Calculated properties

Within r2SCAN+SOC, Ti3HfCN3 (R3m, No. 160) is found to have a DOS near EF (about ±0.4 eV) of 0.348 states/eV per atom.
A P-on-Se substitution (P_Se) in NbMoS2Se2 (P-6m2, No. 187) (1 in 8) was studied in GFN1-xTB (tight binding), where its DOS near EF (about ±0.4 eV) equals 0.623 states/eV per atom.
Within PBE, La8Te (P-62m) is found to have a DOS near EF (about ±0.4 eV) of 1.288 states/eV per atom.
Within PBE, Ga substituting for Si (next to 1 Mo, 5 Si and 4 W) in W3MoSi8 (Cmmm) (1 in 24) is found to have a DOS near EF (about ±0.4 eV) of 0.161 states/eV per atom.
Within vdW-DF2, NbVMo2S8 (P-6m2, No. 187) is found to have a DOS near EF (about ±0.4 eV) of 0.314 states/eV per atom, a spin polarisation of the electronic states near the Fermi level of -17.00 % and a maximum local spin moment of 1.006 μB.
A15 Cr3Ir was studied in PBEsol, where its DOS near EF (about ±0.4 eV) equals 1.365 states/eV per atom.
Within r2SCAN, a Si-on-Al substitution (Si_Al) (site 4 of 5) in WMoAl10 (P312, No. 149) (1 in 40) is found to have a DOS near EF (about ±0.4 eV) of 0.191 states/eV per atom.
A Ba-on-La substitution (Ba_La) in LaRu3Si2 (P6/mmm, No. 191) (1 in 6) was studied in PBEsol, where its DOS near EF (about ±0.4 eV) equals 0.555 states/eV per atom.
Within PBE, Hf3TiN4 (Pm-3m, No. 221) is found to have a DOS near EF (about ±0.4 eV) of 0.376 states/eV per atom.
Within rev-vdW-DF2, a Bi-on-Ti substitution (Bi_Ti) in TiMoS2Se2 (P3m1, No. 156) (1 in 4) is found to have a DOS near EF (about ±0.4 eV) of 0.318 states/eV per atom.
Within r2SCAN+rVV10, LaCuGa3 (I4mm, No. 107) is found to have a DOS near EF (about ±0.4 eV) of 0.286 states/eV per atom.
A15 Mo3Pt (Pm-3n) was studied in PBE, where its DOS near EF (about ±0.4 eV) equals 0.926 states/eV per atom.